Computed values

1. MgCu2-type SmRu2: r2SCAN universal anisotropy index 1.8
2. Ba2Zn3In4Al [P-4m2]: r2SCAN universal anisotropy index 0.33
3. TaNb2V [P4/mmm]: r2SCAN universal anisotropy index 0.41
4. Mo2MnB2 [Immm]: r2SCAN universal anisotropy index 0.64
5. TiMoSn [I4/mmm]: r2SCAN universal anisotropy index 0.04
6. La2CoSn2 [C2/m]: r2SCAN universal anisotropy index 2.5
7. Ti2FeNiIr2Al2 [P-4m2]: r2SCAN universal anisotropy index 1.7
8. Y8PtAs3Se4 [R-3m]: r2SCAN universal anisotropy index 0.98
9. Hf7P4 [C2/m]: r2SCAN universal anisotropy index 0.82
10. MgRuPtSn [Pmmm]: r2SCAN universal anisotropy index 1.1
11. LaScZn2 [P4/mmm]: r2SCAN universal anisotropy index 2.3
12. Ta3O8 [Pmma]: r2SCAN universal anisotropy index 2.0
13. La2PdGe3 [Imm2]: r2SCAN universal anisotropy index 0.36
14. MnCo7 [Fm-3m]: r2SCAN universal anisotropy index 5.5
15. CaNi5Ge3 [P4/mbm]: r2SCAN universal anisotropy index 0.49
16. Ti5SnSb2 [I4/mcm]: r2SCAN universal anisotropy index 0.45